Calculated properties

| formula | symmetry | theory | volume per atom [Å3/atom] |
|---|---|---|---|
| Y$_{2}$VIr$_{2}$Rh | #12 | r2SCAN | 18 |
| La$_{6}$NbO$_{12}$ | #148 | PBEsol | 16 |
| NbWSnS$_{6}$ | #8 | r²SCAN+D3(BJ)-ATM | 20 |
| Sr$_{4}$AlGaTe$_{8}$ | #6 | PBEsol | 32 |
| Au5Cu | Amm2 | PBEsol | 16 |
| V$_{4}$CuAgGa$_{2}$ | #6 | r2SCAN | 14 |
| V$_{2}$CdBr$_{6}$ | #12 | rev-vdW-DF2 | 27 |
| cesium hexafluoroplatinate(IV) | #164 | PBEsol | 18 |
| Ti4Ga3 | Cmmm | SevenNet-0 (machine-learned potential) | 16 |
| Ag$_{2}$SeS$_{3}$ | #9 | HSE06 | 23 |
| LuY$_{2}$Fe$_{6}$Co$_{3}$ | #166 | SevenNet-0 (machine-learned potential) | 15 |
| MnZn$_{12}$ | #204 | r2SCAN | 15 |
| In$_{5}$AlAs$_{4}$P$_{2}$ | #1 | HSE06 | 26 |
| In$_{2}$AlGaS$_{4}$ | #5 | PBEsol | 23 |
| Au$_{4}$Sn$_{2}$Bi$_{3}$ | #12 | r2SCAN | 25 |
| Ni3Si2Ge2 | Cm | PBEsol | 13 |
| Pt$_{2}$PTe$_{3}$ | #164 | r2SCAN | 24 |
| Sc$_{4}$CS$_{3}$ | #65 | PET-OMAD-S (machine-learned potential) | 16 |
| Ba$_{5}$Ca | #123 | PBEsol | 55 |
| CeCoIrB$_{2}$C | #22 | PBEsol | 12 |
| YLuLa$_{6}$O$_{2}$ | #51 | r²SCAN+D3(BJ) | 27 |
| Sc2Hf2CoIrCu2 | P-4m2 | PBEsol | 16 |
| BaPbAl4S8 | P422 | r2SCAN | 24 |
| Y$_{2}$Sb$_{4}$O$_{8}$BrCl | #139 | PBEsol | 15 |